When cobalt digermanide (Fm-3m) is calculated with PBEsol, the modulus of rigidity is 41 GPa and the Young's modulus is 113 GPa.